β-Si3N4(0001) with 6.0 NH2 and 6.0 NH per nm², surface Si atom (bonded to 3 N, and to C of the adsorbate; 1.4 Å below the adsorbate-free surface's top heavy atom) beside reacted CO (turned into CH2NO (with NH2 from the slab, on Si)), coverage 0.67 per nm² by r2SCAN ΔSCF on r2SCAN+rVV10 geometries (remark: its lab check passed, but had no case like this; other products may be lower) → EB(Si 2p3/2) (adsorbate-free surface E_vac = 0, calibrated to one experimental line) 104.58 eV, Si 2p3/2 BE shift from the substrate signal -0.09 eV, ΔBE_initial(Si 2p3/2) vs. substrate peak -0.14 eV, final-state relaxation term in BE(Si 2p3/2) − BE(substrate Si 2p3/2) 0.05 eV